Simulation summary

Calculations on Hf2Ta2Al3 (P6/mmm) with DFT-r2SCAN yield a resistivity times mean free path along worst axis of 28.0 ×10⁻¹⁶ Ω m².

With r2SCAN+rVV10, we obtain for BiBa4Br3 (Cmmm, #65) a resistivity times mean free path along worst axis of 35.4 ×10⁻¹⁶ Ω m².

Calculations on WCo8 (I4/mmm) with DFT-r2SCAN yield a resistivity times mean free path along worst axis of 11.4 ×10⁻¹⁶ Ω m² and a spin polarisation of current of -15 %.

Calculations on C8H4CuN4NiS4 (P42/mmc, #131) with r2SCAN+rVV10 yield a resistivity times mean free path along worst axis of 433 ×10⁻¹⁶ Ω m² and a spin polarisation of current of -38 %.

With DFT-r2SCAN, we obtain for Mg2Sb (C2/m, #12) a resistivity times mean free path along worst axis of 31.7 ×10⁻¹⁶ Ω m².

With DFT-r2SCAN, we obtain for ZnPtSc2 (P4/mmm, #123) a resistivity times mean free path along worst axis of 15.5 ×10⁻¹⁶ Ω m².

Calculations on ZnCu2Ni (I-4m2, #119) with DFT-r2SCAN yield a resistivity times mean free path along worst axis of 10.7 ×10⁻¹⁶ Ω m².

Calculations on AuPd2Ba2 (C2/m, #12) with DFT-r2SCAN yield a resistivity times mean free path along worst axis of 78.6 ×10⁻¹⁶ Ω m².

Calculations on SnGaSr2 (P21/m, #11) with DFT-r2SCAN yield a resistivity times mean free path along worst axis of 116 ×10⁻¹⁶ Ω m².

With r2SCAN+rVV10, we obtain for Y8P3Te4Se (R-3m, #166) a resistivity times mean free path along worst axis of 55.6 ×10⁻¹⁶ Ω m².

With DFT-r2SCAN, we obtain for Au2Cu2Ti3 (I4/mmm, #139) a resistivity times mean free path along worst axis of 44.7 ×10⁻¹⁶ Ω m².

With DFT-r2SCAN, we obtain for GaFeCu2 (P4/mmm, #123) a resistivity times mean free path along worst axis of 29.4 ×10⁻¹⁶ Ω m².

Calculations on LaScGe2 (Pnma) with DFT-r2SCAN yield a resistivity times mean free path along worst axis of 63.8 ×10⁻¹⁶ Ω m².

With DFT-r2SCAN, we obtain for Y6C2O3N (C2/m, #12) a resistivity times mean free path along worst axis of 29.1 ×10⁻¹⁶ Ω m².

Calculations on Ni3Hf4P8 (P-4m2, #115) with DFT-r2SCAN yield a resistivity times mean free path along worst axis of 80.4 ×10⁻¹⁶ Ω m².

Calculations on Al2ZnY2 (C2/m, #12) with DFT-r2SCAN yield a resistivity times mean free path along worst axis of 33.1 ×10⁻¹⁶ Ω m² and a spin polarisation of current of 17 %.